First-principles data

According to DFT (PBE), orthorhombic AlIn2SbAs2 in Imm2 has a bulk modulus B of 49 GPa.